{"formula": "SrYF5", "sg": "#15", "xc": "r²SCAN+rVV10", "net spin moment [μB/atom]": 0.0}
{"formula": "Sr2F5", "sg": "#72", "xc": "DFT-r2SCAN", "remark": "the magnetic order is undecided", "net spin moment [μB/atom]": 0.1}
{"formula": "Ba3IrAu", "sg": "P21/m", "xc": "optB86b-vdW", "net spin moment [μB/atom]": 0.0}
{"formula": "Ta8Al", "sg": "R-3", "xc": "r²SCAN+D4", "net spin moment [μB/atom]": 0.0}
{"formula": "Y4NiS3", "sg": "#221", "xc": "DFT-r2SCAN", "remark": "the magnetic order is undecided", "net spin moment [μB/atom]": 0.2}
{"formula": "ScTi3As2", "sg": "I4mm", "xc": "r²SCAN+rVV10", "net spin moment [μB/atom]": 0.0}
{"formula": "TmPdZn", "sg": "#189", "xc": "DFT-r2SCAN", "remark": "4f moments left out", "net spin moment [μB/atom]": 0.0}
{"formula": "LaCuSe2", "sg": "P21/c", "xc": "DFT-r2SCAN", "net spin moment [μB/atom]": 0.0}
{"formula": "CdBeTe2", "sg": "#122", "xc": "r²SCAN+rVV10", "net spin moment [μB/atom]": 0.0}
{"formula": "PbPr2Se4", "sg": "I-42d", "xc": "DFT-HSE06", "remark": "4f moments left out", "net spin moment [μB/atom]": 0.0}
{"formula": "Sc2Ir", "sg": "#227", "xc": "DFT-r2SCAN", "net spin moment [μB/atom]": 0.0}
{"formula": "PdVO3", "sg": "#2", "xc": "r²SCAN+U", "remark": "the magnetic order is undecided", "net spin moment [μB/atom]": 0.2}